Computed values

initially unpassivated, dimerized germanium (100) in the buckled p(2×2) structure, after adsorbing 12.5 fluorine atoms per nm², removal of one surface atom as GeF2(g), 1.28 nm² supercell by RPBE//r²SCAN+rVV10 (remark: not checked against measurements; a rebuilt layer, which a real surface needn't reach; an upper bound) → removal energy (at the easiest site found, with any ligands taken from the surface) -0.02 eV
rearranged fluorinated wurtzite ZnO(10-10) with surface F, after 0.7 O/nm² are each replaced by 2 F, removal of one surface atom as ZnF2(g), 1.34 nm² supercell by rev-vdW-DF2//r²SCAN+rVV10 (remark: not checked against measurements; a rebuilt layer, which a real surface needn't reach; an upper bound) → removal energy (at the easiest site found, with any ligands taken from the surface) 2.69 eV
HCl-adsorbed rutile TiO2(110) (surface density 2.6 HCl nm⁻², no preadsorbed species), removal of one surface atom as H2O(g), 1.15 nm² supercell by HSE06//r²SCAN+rVV10 (remark: not checked against measurements; an upper bound; sensitive to the slab's thickness) → removal energy (at the easiest site found, with any ligands taken from the surface) 1.91 eV
HF-adsorbed a-InGaZnO4 (12.0 HF/nm², initially bare surface), removal of one surface atom as H2O(g), 1.16 nm² supercell by r²SCAN+rVV10 (remark: not checked against measurements; a rebuilt layer, which a real surface needn't reach; an upper bound; one patch of a glass that a learned potential made) → removal energy (at the easiest site found, with any ligands taken from the surface) 1.16 eV
monolayer MoS2, after adsorbing 8.6 Cl per nm², removal of one surface atom as SCl2(g), 1.40 nm² cell by rev-vdW-DF2//r²SCAN+rVV10 (remark: not checked against measurements; a rebuilt layer, which a real surface needn't reach; an upper bound; its electronic state is in doubt) → removal energy (at the easiest site found, with any ligands taken from the surface) 2.13 eV
HCl-covered AlN(10-10) (6.5 HCl/nm², initially bare), removal of one surface atom as AlCl3(g), 0.93 nm² supercell by rev-vdW-DF2//r²SCAN+rVV10 (remark: not checked against measurements; an upper bound) → removal energy (at the easiest site found, with any ligands taken from the surface) 5.99 eV
initially clean Cu(111) after adsorption of 1.5 F atoms per nm², removal of one surface atom as CuF(g), 0.66 nm² supercell by r²SCAN+rVV10 (remark: not checked against measurements; an upper bound) → removal energy (at the easiest site found, with any ligands taken from the surface) 4.78 eV
initially clean Al(110) after adsorption of 4.4 H atoms per nm², removal of one surface atom as AlH(g), 0.90 nm² supercell by rev-vdW-DF2//r²SCAN+rVV10 (remark: not checked against measurements; a rebuilt layer, which a real surface needn't reach; an upper bound) → removal energy (at the easiest site found, with any ligands taken from the surface) 2.94 eV
initially clean W(110) after adsorption of 7.1 F atoms per nm², removal of one surface atom as WF6(g), 0.85 nm² supercell by rev-vdW-DF2//r²SCAN+rVV10 (remark: not checked against measurements; an upper bound) → removal energy (at the easiest site found, with any ligands taken from the surface) 6.59 eV
initially bare GaN(10-10), after adsorbing 6.1 F per nm², removal of one surface atom as GaF3(g), 0.99 nm² cell by r²SCAN+rVV10 (remark: not checked against measurements; a rebuilt layer, which a real surface needn't reach; an upper bound) → removal energy (at the easiest site found, with any ligands taken from the surface) 3.93 eV
fluorinated bixbyite In2O3(111) with 3.4 bridging F/nm², after substituting 2 F for each of 1.1 O/nm², removal of one surface atom as InF3(g), 1.78 nm² supercell by HSE06//r²SCAN+rVV10 (remark: not checked against measurements; an upper bound) → removal energy (at the easiest site found, with any ligands taken from the surface) 4.72 eV
Si(100)-(2×1), with one Cl on each dimer atom, after replacing 5.1 Cl per nm² by F, removal of one surface atom as SiF(g), 1.18 nm² cell by HSE06//r²SCAN+rVV10 (remark: not checked against measurements; an upper bound) → removal energy (at the easiest site found, with any ligands taken from the surface) 5.98 eV
initially unpassivated RuAl(110) with hydrogen adsorbed to an areal density of 12.0 atoms/nm², removal of one surface atom as RuH(g), 1.00 nm² supercell by rev-vdW-DF2//r²SCAN+rVV10 (remark: not checked against measurements; an upper bound; r2SCAN+rVV10's magnetism here may be an artefact) → removal energy (at the easiest site found, with any ligands taken from the surface) 7.38 eV
initially bare NiO(100), after replacing 5.8 O per nm² by 2 Cl each, removal of one surface atom as NiCl2(g), 1.38 nm² supercell by RPBE//r²SCAN+rVV10 (remark: not checked against measurements; a rebuilt layer, which a real surface needn't reach; an upper bound) → removal energy (at the easiest site found, with any ligands taken from the surface) 0.68 eV
initially clean Mo(100) after adsorption of 7.6 F atoms per nm², removal of one surface atom as Mo(g), 0.79 nm² supercell by rev-vdW-DF2//r²SCAN+rVV10 (remark: not checked against measurements; an upper bound; r2SCAN+rVV10's magnetism here may be an artefact) → removal energy (at the easiest site found, with any ligands taken from the surface) 7.32 eV
initially bare rutile SnO2(110), after replacing 2.3 O per nm² by 2 Cl each, removal of one surface atom as SnCl4(g), 1.29 nm² cell by rev-vdW-DF2//r²SCAN+rVV10 (remark: not checked against measurements; an upper bound; sensitive to the slab's thickness) → removal energy (at the easiest site found, with any ligands taken from the surface) 7.55 eV